{"compound": "tetragonal Ba4In2O", "space_group": "I4_1/amd", "method": "r²SCAN+rVV10", "enthalpy of formation [eV atom⁻¹]": -1.2}
{"compound": "monoclinic Ga2S5", "space_group": "C2/m", "method": "r²SCAN+rVV10", "enthalpy of formation [eV atom⁻¹]": -0.4}
{"compound": "monoclinic ordered KTe0.5Se1.5", "space_group": "P2_1/c", "method": "r²SCAN", "enthalpy of formation [eV atom⁻¹]": -0.8}
{"compound": "Sc3Ag4Al4", "space_group": "Immm", "method": "LDA", "enthalpy of formation [eV atom⁻¹]": -0.4}